r2SCAN run on amorphous oxide with a metal composition of In:Ga:Zn = 1:3:6, Ga atom (with a share of the trapped electrons; neighbours O at 1.85, 1.94 and 1.97 Å; nearest metal Ga at 2.58 Å; 1.32 Å from the defect) at an O vacancy (charge 0; the missing O was bonded to 2 Ga and 1 Zn; nearest metals Ga at 1.3 Å, Ga at 1.3 Å, Zn at 3.0 Å, Zn at 3.0 Å and Zn at 3.5 Å) (remark: not checked against measurements; a learned potential made the glass; includes a lasting rearrangement of the glass; with the core hole its sign may differ) finished: Ga 1s binding energy shift without final-state effects, relative to the Ga average in the defect-free film = 0.04 eV, Ga 1s binding energy shift in the initial-state approximation, relative to the same atom without the defect = 0.13 eV
HSE06 + Boltzmann transport with a constant mean free path run on La3Sn4 in Cmcm, r2SCAN structure, axes a < b < c (remark: not checked against measurements) finished: three-axis average of the transverse orbital MR at a field-mean free path product of 100 T nm = 1.9 %, three-axis average of the transverse orbital MR at a field-mean free path product of 1000 T nm = 45 %, longitudinal orbital magnetoresistance Δρ/ρ at Bℓ = 100 T nm, averaged over three axes = 0.74 %, longitudinal orbital magnetoresistance Δρ/ρ at Bℓ = 1000 T nm, averaged over three axes = 8.6 %